Hg4CuSe5 in #119 by r2SCAN+rVV10, from the optical spectrum => free-carrier plasma energy 1.69 eV
Ga2CsI7 in #5 by r2SCAN+rVV10 => V/N 42.2 A^3/atom
MoWSeS3 in #156 by r2SCAN+D4 => density ρ 6.14 g/cc, formation energy with respect to competing phases 30 meV per atom
Al2CaLiSi2 in #194 by linear response in PBEsol => electron-phonon coupling strength 0.37